{"compound": "monoclinic Pd5Ni3Se8", "space_group": "C2/m", "method": "r2SCAN", "D(E) averaged from about 0.4 eV below to about 0.4 eV above EF [states/eV per atom]": 0.585, "excess enthalpy over a mechanical mixture of P63/mmc PdSe and P63/mmc NiSe [meV per atom]": 14.91}